amorphous Si4O5N2, reaction Si-N + HCl → Si-Cl + H-N of one molecule with one Si-N bond, at one 1.71 Å bond picked as typical, with the attacked Si bonded to 1 O and 3 N, and the leaving N to 3 Si at angles of 113° and 119° to the bond by r2SCAN+rVV10 (remark: not checked against measurements; a learned potential made the glass) -> energy of the molecule beside the bond before it reacts (relative to the free gas and the empty glass) 0.07 eV